Calculated properties

formula & system & method & remark & result \\
\hline
I-doped Rh(110) (one substitutional dopant, site 4.0 Å below the surface) & - & BEEF-vdW on rescaled rev-vdW-DF2 geometries & the same calculation in rev-vdW-DF2 missed its lab check on pure metals & substitution energy (I taken from gaseous HI minus ½ H2, Rh returned to solid Rh) 2.12 eV; segregation energy (from the like site 5.2 Å deep, negative if this site is favored) -0.09 eV \\
stepped Ru(10$\bar{1}$5) slab with one Ge-for-Ru substitution in its topmost atomic plane & - & RPBE on rescaled rev-vdW-DF2 geometries & the same calculation in rev-vdW-DF2 missed its lab check on pure metals & substitution energy (Ge taken from solid Ge, Ru returned to solid Ru) -1.96 eV; segregation energy (from the like site 3.9 Å deep, negative if this site is favored) -2.17 eV \\
substitutional Si on the Ni site 0.5 Å beneath the Ni/Si-terminated (111) surface of NiSi & b < a < c setting & BEEF-vdW on rescaled rev-vdW-DF2 geometries & the same calculation in rev-vdW-DF2 missed its lab check on pure metals; a host atom moved far off its site & substitution energy (Si taken from solid Si, Ni returned to ferromagnetic solid Ni) 0.85 eV; segregation energy (from the like site 4.0 Å deep, negative if this site is favored) -1.43 eV \\
O in place of one Si atom in the top plane of the Si-terminated hexagonal MoSi2(10-11) surface & O shifts off the site during geometry optimization & r²SCAN+rVV10 on rescaled rev-vdW-DF2 geometries & the same calculation in rev-vdW-DF2 missed its lab check on pure metals; metastable, as the impurity lies lower away from the site & substitution energy (O taken from gaseous H2O minus H2, Si returned to solid Si) 0.31 eV; segregation energy (from the like site 4.5 Å deep, negative if this site is favored) -2.79 eV \\
single Al_Mo defect on a site 2.3 Å under the stepped (321) surface of Mo & - & rev-vdW-DF2 & this method missed its lab check on pure metals & substitution energy (Al taken from solid Al, Mo returned to solid Mo) -0.45 eV; segregation energy (from the like site 4.0 Å deep, negative if this site is favored) 0.04 eV \\